compound & case & method & remark & binding energy to the surface (negative if bound) [eV] \\
\hline
AlEt3 adsorbed on amorphous SiO2 with 4.1 Si-CH3 per nm² & molecularly adsorbed at 0.69 per nm² & r2SCAN+rVV10 & not checked against measurements; one small patch, and a learned potential made the glass; counts from the monomer, though the vapour can be largely dimers; at best metastable, as a reacted form is lower in r2SCAN+rVV10 & -0.99 \\